Q: What does r2SCAN+rVV10 give for Na at the Ga position in cubic gallium antimonide (remark: this charge state isn't settled)?
A: The shortest Na–Sb bond length, q = 0 is 2.88 Å and the off-center distance of the Na dopant, charge state 0 is 1.37 Å.